Calculated properties

Calculations on a surface In atom (bonded to 4 O, and to Cl of the adsorbate; 1.3 Å below the adsorbate-free surface's top heavy atom) beside reacted HCl (split into Cl (on In) and H (on O)) on a-InGaZnO<sub>4</sub> (6.9 OH/nm²) (coverage = 0.86/nm2) with HSE06 ΔSCF on r2SCAN+rVV10 geometries (remark: its lab check passed, but had no case like this; one small patch, and a learned potential made the glass; the surface is metastable, as it has a lower form; its calibration, in a metal, may not carry over; other products may be lower) yield a core-level In 3d5/2 binding energy (from the vacuum level of the adsorbate-free surface, calibrated to one measured line) of 449.73 eV.
With vdW-DF2, we obtain for SiH3(NEt2) adsorbed on bare Ru(0001) (coverage 0.99 per nm², reacted: split into SiC4H10N (on Ru) and 3 × H (on Ru), 2 Si-H and 1 C-H bonds opened) a shortest bond from adsorbate Si to surface Ru of 2.39 Å.
With r2SCAN+rVV10, we obtain for zinc-blende-type GaN alloyed with Mg and Nb at cation fractions of 8.33% and 4.17%, respectively (stress-free, Ga<sub>42</sub>Mg<sub>4</sub>Nb<sub>2</sub>N<sub>48</sub> SQS supercell, one configuration) an effective coordination number of Ga of 3.9, a mean bond length of Ga of 1.946 Å, an effective coordination number of Nb of 4.0, a mean bond length of Nb of 1.948 Å, an effective coordination number of Mg of 4.0 and a mean bond length of Mg of 2.039 Å.
With transition-state theory with Eckart tunneling on PW6B95-D3(BJ)//ωB97X-D3(BJ), we obtain for the gas-phase reaction HfCl4 + Si(OCH3)(OSiH3)3 → Hf(OSi(OSiH3)3)Cl3 + CH3Cl (second reactant: a molecular model of a methoxy group; surface modeled: silica) (remark: not checked against measurements; another of the model's groups binds in the highest saddle, which may lie too low) a log10 of the rate constant in cm³ molecule⁻¹ s⁻¹ (100 °C, high-pressure limit) of -34.8, a log10 of the rate constant in cm³ molecule⁻¹ s⁻¹ (200 °C, high-pressure limit) of -30.9, a log10 of the rate constant in cm³ molecule⁻¹ s⁻¹ (300 °C, high-pressure limit) of -28.3 and a log10 of the rate constant in cm³ molecule⁻¹ s⁻¹ (400 °C, high-pressure limit) of -26.5.
Calculations on the Σ73 (981)[-111] symmetric tilt grain boundary in fcc Cu with RPBE (remark: the same calculation in r2SCAN missed its lab check; a lower structure may exist; may depend on the cell's size) yield a grain boundary energy of 0.496 J/m².
With r2SCAN meta-GGA, we obtain for 4H-SiC:P (P63mc, [P] = 1.3×10²¹ cm⁻³, 2.78% of Si sites) (dopants: neutral and periodic, site: quasi-cubic, neighbors: 4 C, lattice: undoped r2SCAN, site symmetry: 3m, SOC: off) (remark: the same calculation in HSE06 missed its lab check; another form is close in energy, and other methods may prefer it) an optical effective mass of the electrons of 0.452 m_e and a unscreened plasma energy of 2.03 eV.
With r2SCAN on r2SCAN+rVV10 geometries, we obtain for a Cl atom (in ClMoO2; bonded to Mo) of the adsorbed product of the step MoO2Cl2 → MoO2Cl* + Cl* on bare InP(110) (coverage 0.68 per nm²) (remark: the product may have lower forms; less sure, as electrons probably drifted into a level that the hole pulls down) a Bader charge of Cl (with the core hole, counting its charge) of 0.12 e and an adsorbate's gain of Bader electrons with the core hole (which overstates the charge transfer) of 0.53.
With r2SCAN+rVV10//rev-vdW-DF2, we obtain for the reaction Rh(cyclo[CCHCHCHCH])(CO)2* → Rh(CO)2* + cyclo[CCHCHCHCH]* on Si-terminated MnP-type RhSi(011) (axes b < a < c) (remark: this method puts whole depositions too far uphill) a reaction energy (each species adsorbed separately) of -0.30 eV.
Calculations on the gas-phase electron-impact dissociative ionization SnCl + e⁻ → Sn⁺ + Cl + 2e⁻ with PBE0-D3(BJ)//ωB97X-D3(BJ) (remark: not checked against measurements) yield a thermochemical threshold energy at 0 K of 11.04 eV.
Calculations on solid Zn(C11H22N2PS2)2 (C11H22N2PS2 has SMILES CC(C)P([S-])(=NC(=S)N1CCCC1)C(C)C) (molecular crystal, space group P21/c, 4 formula units per primitive cell, an ordered model of a disordered crystal) with PBE0-D4//rev-vdW-DF2 (remark: the same calculation in rev-vdW-DF2 missed its lab check on differences between like compounds) yield a static sublimation energy (no vibrations) of 183.6 kJ/mol, a sublimation enthalpy at 298 K (estimated as the static energy minus 2RT) of 178.6 kJ/mol and a D4 dispersion part of the static sublimation energy of 200.9 kJ/mol.
With ωB97M-V//r2SCAN+rVV10, we obtain for H2 adsorbed on amorphous HfO<sub>2</sub> slab (OH density 6.7 nm⁻²) after MoCl<sub>5</sub> → MoCl<sub>4</sub>(ads) + Cl(ads) (lateral cell area: 1.19 nm²) (remark: not checked against measurements; one patch of a glass that a learned potential made) a molecular adsorption energy (negative if bound) of -0.07 eV.
Calculations on tetragonal (P42/nmc) ZrO2 with Y on 6.25% of the cation sites, Si on 3.12% of the cation sites and compensating vacancies on 1.56% of the O sites (stress-free, one quasi-random Zr29Y2SiO63 cell) with GGA-PBEsol (remark: the same calculation in r2SCAN+rVV10 missed its lab check) yield a mean static permittivity (at fixed strain) of 40.9, a lowest principal static permittivity (at fixed strain) of 25.2, a middle principal static permittivity (at fixed strain) of 46.0 and a highest principal static permittivity (at fixed strain) of 51.5.
With ωB97X-D3(BJ), we obtain for the reactant complex of the gas-phase reaction Al(CH3CH(CH3)O)(CH3)2 + SiH3OSiOSiH3 → Al(Si(CH3)(OSiH3)2)(CH3CH(CH3)O)(CH3) (singlet; second reactant: a molecular model of a twofold Si, which is a silylene; surface modeled: silica) an entropy at 298 K and 1 bar relative to the separated reactants of -212.0 J/(mol K), a Al-O distance (additional bond between the two reactants) of 1.90 Å, a Al-O Mayer bond order (additional bond between the two reactants) of 0.54, a O-Si distance (additional bond between the two reactants) of 1.93 Å, a O-Si Mayer bond order (additional bond between the two reactants) of 0.56 and a total Hirshfeld charge on the first reactant's atoms of 0.01 e.
With PBEsol on HSE06 geometries, we obtain for an O vacancy (charge 0; 0.7 Å into the amorphous SiO2 from the interface; nearest its centre are O at 2.1 Å, O at 2.5 Å and Hf at 2.5 Å) in a stack of o-Hf<sub>0.5</sub>Zr<sub>0.5</sub>O<sub>2</sub>(100) on a-SiO<sub>2</sub> (remark: atoms' shifts narrowly missed their lab check; one small model of the interface; the alloy is an ordered stand-in; atoms move off their sites) an initial-state Si 2p binding-energy shift caused by the defect (one atom 3.0 Å from the defect's centre) of 0.27 eV, an initial-state O 1s binding-energy shift caused by the defect (one atom 3.1 Å from the defect's centre) of 0.13 eV, an initial-state Si 2p binding-energy shift caused by the defect (one atom 3.1 Å from the defect's centre) of -0.15 eV, an initial-state O 1s binding-energy shift caused by the defect (one atom 3.2 Å from the defect's centre) of 0.10 eV, an initial-state O 1s binding-energy shift caused by the defect (mean over 2 atoms 3.3 Å from the defect's centre) of -0.03 eV and an initial-state Si 2p binding-energy shift caused by the defect (one atom 3.3 Å from the defect's centre) of -0.31 eV.
With HSE06 on r2SCAN+rVV10 geometries, we obtain for zinc blende AlN doped with Hf on 12.5% of cation sites, charge-compensated by cation vacancies on 4.17% of cation sites (stress-free, Al<sub>40</sub>Hf<sub>6</sub>N<sub>48</sub> SQS supercell, one configuration) (remark: not checked against measurements) an energy relative to the wurtzite phase of 95.4 meV per formula unit.
Calculations on (0001)-oriented wurtzite Al<sub>0.67</sub>Sc<sub>0.33</sub>N between short-circuited nitrogen-terminated TaN(111) electrodes (8 cation planes in the film, cation-ordered with zigzag chains of the minority species, lattice mismatch taken up by straining the rock-salt TaN, sharp-interface monodomain model) with r2SCAN+rVV10 (remark: this method missed its lab check; the electrode is strained by up to 5.4%; an electrode reconstructed; includes any change in the interface's bonding) yield a change in the electron barrier on polarization switching (pointing away from the electrode minus toward it) of 0.04 eV, a change in the electron barrier on polarization switching (pointing away from the electrode minus toward it, scaled to a thick film) of 0.04 eV and an effective screening length of 0.002 Å.